DFT results

Within r2SCAN, an N vacancy with added H near the interface of Si3N4 on the polar faces of GaN (5.1 Å into the amorphous Si3N4 from interface 1, the Ga face, (0001), of GaN against Si3N4) (remark: one site in one model; the passivant doesn't stay bonded at the defect; its rebonding leaves an atom further out short of a bond; its depth differs with its charge; this method missed its lab check) is found to have a N-H bond length (charge state +2) of 1.021 Å, a harmonic N-H stretch wavenumber (charge state +2) of 3365 cm-1, an anharmonic N-H stretch wavenumber (charge state +2) of 3170 cm-1, a harmonic N-D stretch wavenumber (charge state +2) of 2459 cm-1 and an anharmonic N-D stretch wavenumber (charge state +2) of 2355 cm-1.
Within r2SCAN, a Si dangling bond (backed by two Si and one Ge) with added NH2 near the interface of HfO2/SiO2 on Si0.75Ge0.25(001) strained to Si (interface 1 (upper (001) face of Si0.75Ge0.25 under SiO2), 0.5 Å into Si0.75Ge0.25) (remark: one site in one model; its depth differs with its charge; this method missed its lab check) is found to have a N-H bond length (charge state 0) of 1.009 Å, a harmonic N-H stretch wavenumber (charge state 0) of 3581 cm-1, an anharmonic N-H stretch wavenumber (charge state 0) of 3438 cm-1, a harmonic N-D stretch wavenumber (charge state 0) of 2617 cm-1 and an anharmonic N-D stretch wavenumber (charge state 0) of 2540 cm-1.